Q: What does SevenNet-l3i5 (machine-learned potential) give for Mg2Zn2SnSiO8 [C2/m]?
A: The bulk modulus B is 153 GPa.

Task: estimate the GGA-PBEsol result for Sr2Al2O5 [#12].
Answer: bulk modulus B 115 GPa

Q: What does HSE12+SOC give for Au2Sn [#139] (remark: doubtful)?
A: The mean carrier speed at the Fermi energy is 13.06 10⁵ m/s.

Q: What does GFN1-xTB (tight binding) give for Ge3PbC4 [#6]?
A: The lowest zone-center optical phonon frequency (negative if imaginary) is 37.04 cm^-1.